DFT results

Compound  Method  Remark  Vacuum WF of the gate electrode with the dielectric removed [eV]  Unrelaxed Wad [J/m2]
crystalline MoV/a-HfSiO4 interface  DFT-r2SCAN  a learned potential made the glass  4.631  2.096
crystalline IrMo/a-ZrO2 interface, with 7 interfacial O atoms per nm²  DFT-r2SCAN  a learned potential made the glass  6.127  3.025
crystalline Ta3Mo/a-HfO2 interface, with 7 interfacial O atoms per nm²  DFT-r2SCAN  a learned potential made the glass  5.313  3.308
RuTa/a-ZrO2 interface  DFT-r2SCAN  a learned potential made the glass  4.136  3.335